DFT results

Compound, System, Method, Remark, Result
NH3* decomposition to NH2* + H* over Ru(0001) in the presence of coadsorbed ethylcyclopentadienyl (EtCp) at 1.3 nm⁻², simulation cell of 1.59 nm² in the surface plane, r2SCAN+rVV10//rev-vdW-DF2, not checked against measurements, reaction energy at infinite separation of the adsorbed species -0.26 eV
glassy GeSe2, "reaction Se-Se + HF → Se-F + H-Se of one molecule with one Se-Se bond, mean from a sample of 2 typical bonds", rev-vdW-DF2 on r2SCAN+rVV10 geometries, the same calculation in r2SCAN+rVV10 missed its lab check on reaction energies; a learned potential made the glass; many such bonds gave no path; at some sites the attacked bond doesn't fully break, reaction energy relative to the gas-phase molecule and the pristine glass (negative = exothermic) 1.23 eV
amorphous Si3N4 with surface densities of 4.3 NH2 and 4.3 NH per nm², "reaction NH2* + butanal → N=C4H8* + H2O, lateral cell area: 1.16 nm²", rev-vdW-DF2//r2SCAN+rVV10, not checked against measurements; its edge-sharing tetrahedra may be unusually reactive; one patch of a glass that a learned potential made; the slab has a lower form, "energy of the adsorbed products relative to the separated reactants -0.47 eV; overall reaction energy, separated reactants to separated products 0.08 eV; desorption energy E_des of the gas-phase product 0.55 eV"
OH-terminated amorphous HfO2 (6.7 OH nm⁻²), "reaction [C6H5S]* + Hf(NMe2)4 → NMe2* + [C6H5S]Hf(NMe2)3 (Hf(NMe2)4 = tetrakis(dimethylamido)hafnium) at a full inhibitor layer of benzenethiol (bound by PhSH + OH* → C6H5S* + H2O; 4.2 per nm²), less one molecule per cell,, lateral cell area: 1.19 nm²", optB88-vdW//r2SCAN+rVV10, not checked against measurements; one patch of a glass that a learned potential made, energy of the adsorbed products relative to the separated reactants -1.02 eV
clean (0001) facet of Co, "reaction C4H9S* → C4H8 + SH* at a full inhibitor layer of butanethiol (bound by BuSH → C4H9S* + ½ H2; 6.1 per nm²), lateral cell area: 1.47 nm²", r2SCAN+rVV10, this method missed its lab check on layers' densities and losses, reaction energy to the adsorbed products 0.96 eV; ΔE_rxn (separated products) 1.43 eV; desorption energy E_des of the gas-phase product 0.48 eV
reaction Ti(cyclo[CCHCHCHCH])(N(CH3)2)3* → Ti(N(CH3)2)3* + cyclo[CCHCHCHCH]* on Al-terminated Al3Ti(110), -, optB88-vdW//rev-vdW-DF2, this method puts whole depositions too far uphill, reaction energy at infinite separation of the adsorbed species -0.39 eV
the reaction Al(C2H5)Br2* → AlBr2* + C2H5* on Al-terminated Al3Ta(110), -, optB88-vdW//rev-vdW-DF2, this method puts whole depositions too far uphill, reaction energy at infinite separation of the adsorbed species 0.53 eV
elementary step AlH3Cl* + * → AlH2Cl* + H* on W(110), -, rev-vdW-DF2, this method puts whole depositions too far uphill, reaction energy at infinite separation of the adsorbed species -0.22 eV
otherwise hydrogen-terminated Si(001) 2x1 surface, "reaction Ge2H5* → GeH* + GeH4(g) (elimination from an adsorbed fragment; the group's GeH3 leaves with one of its own H atoms) at the two atoms of one dimer (Si-Ge2H5 and Si-H), 2.36 nm² slab cell", HSE06-D3(BJ)//r2SCAN+rVV10, not checked against measurements, "energy of reaction to the separated products 1.72 eV; E_rxn, adsorbed final state, no desorption 1.38 eV; desorption energy E_des (gaseous product) 0.35 eV"
"cleavage of hydrogen from surface-bound CHCHCHCHCH, with CHCHCCHCH and H both staying adsorbed, on NiSi2(111) terminated by silicon", -, RPBE//rev-vdW-DF2, not checked against measurements, reaction energy at infinite separation of the adsorbed species -0.05 eV
amorphous SiCN:H with a hydrogen content of 39 at.% (simulation cell Si36N22C28H54), "reaction Si-N + H2 → Si-H + H-N of one molecule with one Si-N bond, single bond of length 1.79 Å chosen for a low saddle-point energy, nearest neighbours 1 N and 3 C for the attacked Si and 3 Si for the leaving N, angles to the bond at the latter 106° and 115°", PBE0-D3(BJ) on r2SCAN+rVV10 geometries, the same calculation in r2SCAN+rVV10 missed its lab check on reaction energies; the glass is a bond-switching model, reaction energy relative to the gas-phase molecule and the pristine glass (negative = exothermic) 0.12 eV
reaction Mo(CH3)F5* + H* → MoF5* + CH4* on the Mo(321) surface, -, RPBE//rev-vdW-DF2, this method puts whole depositions too far uphill, reaction energy at infinite separation of the adsorbed species -1.06 eV
SiH2Br2(ads) → SiH2Br(ads) + Br(ads) on Si-terminated tetragonal MoSi2(112), -, r2SCAN+rVV10//rev-vdW-DF2, not checked against measurements, reaction energy at infinite separation of the adsorbed species -1.40 eV
SiH2Cl2(ads) → SiHCl2(ads) + H(ads) on Si-terminated tetragonal WSi2(112), -, rev-vdW-DF2, not checked against measurements, reaction energy at infinite separation of the adsorbed species -1.25 eV
c-C5H5(a) + O(a) → c-[CCHCHCHCH](a) + OH(a) on Ir(211), -, rev-vdW-DF2, not checked against measurements, reaction energy at infinite separation of the adsorbed species 0.40 eV
dissociation of adsorbed SiH3 into adsorbed SiH2 and an adsorbed H atom on Si-terminated IrSi(011) (axes b < a < c), -, r2SCAN+rVV10//rev-vdW-DF2, not checked against measurements, reaction energy at infinite separation of the adsorbed species -0.39 eV
"dried a-SiO2 with strained, exposed Si sites and 1.4 free OH/nm²", "reaction MoO2Cl2 → MoO2Cl2* (in which the surface's O-Si bond parts) at a full inhibitor layer of aniline (bound by aniline → C6H6N* + H*; 1.4 per nm²), less one molecule per cell,, lateral cell area: 1.45 nm²", optB88-vdW//r2SCAN+rVV10, not checked against measurements; one patch of a glass that a learned potential made; the slab has a lower form, energy of the adsorbed products relative to the separated reactants -1.98 eV
amorphous Al2O3 (7.2 OH/nm²), "etch step *Al + *OH + HBr(g) → *Al-Br + H2O(g) (HBr turning OH into H2O), lateral cell area of 1.11 nm²", r2SCAN+rVV10, "not checked against measurements; one patch of a glass that a learned potential made; other bonds change too; the surface is metastable, as it has a lower form", "overall reaction energy, separated reactants to separated products -0.24 eV; energy of the adsorbed products relative to the separated reactants, before desorption -0.78 eV"
CH2NH2* → CHNH2* + H* on N/Ti-terminated TiN(100), -, r2SCAN+rVV10//rev-vdW-DF2, not checked against measurements, reaction energy at infinite separation of the adsorbed species 1.22 eV
"bare cubic TaN(100), distorted", "etch step HCl(g) → Cl (on 1 Ta) + H (on 1 N) (HCl splitting its H-Cl bond, starting over Ta and N), lateral cell area of 1.54 nm²", rev-vdW-DF2//r2SCAN+rVV10, not checked against measurements; its electronic state is in doubt; the ideal slab's distortion is peculiar to this cell, E(product) − E(separated reactants) -1.99 eV
the reaction SiF3N(CH3)2* → SiF2N(CH3)2* + F* on Si-terminated C54-TiSi2(111), -, RPBE//rev-vdW-DF2, not checked against measurements, reaction energy at infinite separation of the adsorbed species -0.19 eV
ZnCl_ads + H_ads → Zn_ads + HCl_ads on the (111) surface of rhodium, -, optB88-vdW//rev-vdW-DF2, this method puts whole depositions too far uphill, reaction energy at infinite separation of the adsorbed species 1.27 eV
reaction Co(Me-amd)2* → Co(CH3NC(CH3)NCH2)(Me-amd)* + H* on Al/Co-terminated CoAl(110), "Me-amd: N,N'-dimethylacetamidinate", rev-vdW-DF2, this method puts whole depositions too far uphill, reaction energy at infinite separation of the adsorbed species -0.30 eV
a-WO3 surface (4.1 OH nm⁻²) representing the native oxide of tungsten, "reaction [C4H12NSi]H* + HfCl4 → [C4H12NSi]HfCl3* + HCl at a full inhibitor layer of bis(dimethylamino)dimethylsilane (bound by SiMe2(NMe2)2 + 2 H* → SiC4H13N* + C2H7N; 2.0 per nm²), lateral cell area: 1.46 nm²", HSE06-D3(BJ)//r2SCAN+rVV10, "not checked against measurements; a product has no bond to the surface, and might desorb; one patch of a glass that a learned potential made; other bonds change too; the reference layer relaxed to a lower form", "overall reaction energy, separated reactants to separated products 0.34 eV"
OH-terminated amorphous InGaZnO4 (6.9 OH nm⁻²), "reaction O-H* + MoO2Cl2 → O-MoOCl2(OH)*, lateral cell area: 1.16 nm²", rev-vdW-DF2//r2SCAN+rVV10, not checked against measurements; one patch of a glass that a learned potential made; the slab has a lower form, "energy change from isolated reactants to adsorbed products, surface annealed -1.31 eV"
reaction Ni(Me-amd)* + H* → Ni* + HMe-amd* on Al/Ni-terminated NiAl(110), "HMe-amd: N,N'-dimethylacetamidine, Me-amd: N,N'-dimethylacetamidinate", rev-vdW-DF2, this method puts whole depositions too far uphill, reaction energy at infinite separation of the adsorbed species 0.57 eV
"cleavage of hydrogen from surface-bound TaH3, with TaH2 and H both staying adsorbed, on TaSi2(10-12) terminated by silicon", -, optB88-vdW//rev-vdW-DF2, this method puts whole depositions too far uphill; the surface itself rearranges, reaction energy at infinite separation of the adsorbed species -0.05 eV
reaction AlH2(acac)* → AlH(acac)* + H* on Ni(111), acac: acetylacetonate, RPBE//rev-vdW-DF2, this method puts whole depositions too far uphill; a bond is so stretched that an adsorbate may be little more than its pieces; a pose with a barely broken bond is lower, reaction energy at infinite separation of the adsorbed species -1.61 eV
"a-Si:H (10% H, H12Si108 cell)", "reaction Si-H + HF → Si-F + H2 of one molecule with one Si-H bond, mean from a sample of 3 typical bonds", r2SCAN+rVV10, this method missed its lab check on reaction energies; a learned potential made the glass; some cells of the glass have a lower form, E(reacted glass) + E(gas-phase by-product) − E(pristine glass) − E(gas-phase reactant) -1.00 eV
reaction Al(dmap)I* → AlI* + dmap* on Al-terminated θ-CuAl2(001), dmap: 1-dimethylamino-2-propoxide, r2SCAN+rVV10//rev-vdW-DF2, this method puts whole depositions too far uphill, reaction energy at infinite separation of the adsorbed species 0.24 eV
the reaction CHCHC* → CHC* + CH* on Co/Si-terminated CoSi(100) precovered with 16.2 Si per nm², 1.17 nm² cell, RPBE//rev-vdW-DF2, not checked against measurements; the surface itself rearranges; the layer rearranges into a lower form than its reference; the layer is metastable, reaction energy at infinite separation of the adsorbed species -0.57 eV
scission of chemisorbed CH2NH2 into adsorbed CHNH2 and adsorbed H on CsCl-type RuSi(110) with Ru/Si termination, -, optB88-vdW//rev-vdW-DF2, not checked against measurements, reaction energy at infinite separation of the adsorbed species 0.34 eV